Computed values

We ran r2SCAN ΔSCF on r2SCAN+rVV10 geometries on a surface O atom (bonded to Si, and to C of the adsorbate; 1.8 Å below the adsorbate-free surface's top heavy atom) beside reacted C2H4 (inserted into a surface Si-O bond) on dried a-SiO2 with strained, exposed Si atoms and 1.4 free OH groups per nm² (areal coverage of 0.69 per square nanometer) (remark: its lab check passed, but had no case like this; one small patch, and a learned potential made the glass; the surface is metastable, as it has a lower form; other products may be lower) and found that its O 1s BE (vs. E_vac of the adsorbate-free surface, one-point calibration to experiment) is 537.98 eV, its O 1s binding energy shift relative to the substrate peak is -0.18 eV, its initial-state contribution to the O 1s core-level shift relative to the substrate peak is -0.05 eV and its screening component of the substrate-referenced oxygen 1s binding-energy shift is -0.13 eV. When an O atom (in Cl3HMoO; bonded to H and Mo; accepting an H bond from O) of the adsorbed product of the step O-MoCl4* + H2O → O-MoCl3(OH)* + HCl (earlier: MoCl5 binds at O-H and loses Cl as HCl) on hydroxylated α-Al2O3(0001) slab carrying 15.3 bridging OH groups per square nanometer of surface (areal coverage of 0.73 per square nanometer) is calculated with PBEsol ΔSCF on r2SCAN+rVV10 geometries (remark: its lab check passed, but had no case like this; the product may have lower forms), the O 1s BE (vs. E_vac of the adsorbate-free surface, one-point calibration to experiment) is 535.72 eV and the O 1s binding energy shift relative to the substrate peak is 1.38 eV. When an O atom (bonded to C, and to Hf of the surface; O-C 1.28 Å, O-surface Hf 2.22 Å) of intact adsorbed Mo(CO)6 on OH-terminated m-HfO2(-111) (terminal OH: 2.3 nm⁻², bridging OH: 2.3 nm⁻²) (areal coverage of 0.76 per square nanometer) is calculated with PBEsol ΔSCF on r2SCAN+rVV10 geometries (remark: its lab check passed, but had no case like this; a bond of the surface opens), the O 1s BE (vs. E_vac of the adsorbate-free surface, one-point calibration to experiment) is 536.56 eV and the O 1s binding energy shift relative to the substrate peak is 1.21 eV.